First-principles data

## O8P2ScV (C2/m), neutral O vacancy defect (Va_O) (site 2 of 3), 36-atom cell, from the pure elements
HSE results
remark: doubtful: it includes the strain energy of another functional's geometry
energy of formation: 4.5 eV

## MgTi2Pt2CuZn2 (P-4m2), neutral Zn-on-Ti antisite, 32-atom cell, from the pure elements
r²SCAN results
energy of formation: 0.9 eV

## Cd3MgSTe5Zn2 (Cm)
GGA-PBEsol results
volume: 30 Å³/atom

## ordered Ga0.25Al0.75As (I-42m), neutral Al vacancy defect (Vac_Al) (site 2 of 2), 32-atom cell, from the pure elements
TM results
remark: doubtful: it includes the strain energy of another functional's geometry
energy of formation: 3.8 eV

## FePt2Au3 (Cm)
EAM (force field) results
bulk modulus: 204 GPa

## C4PSi27 (P1), close pair
r²SCAN results
d_min(P–P): 2.224 Å

## ScPdAuZn (F-43m), (110) surface, 9.0 Å film
HISS+SOC results
remark: doubtful: the k-mesh, or the interpolation on it, may be too coarse
DOS within ~0.2 eV of EF: 0.357 states/eV per atom

## Au2GdSi2(100) surface (I4/mmm), 6.3 Å film
HSE results
net magnetic moment μ: 1.5 μB per atom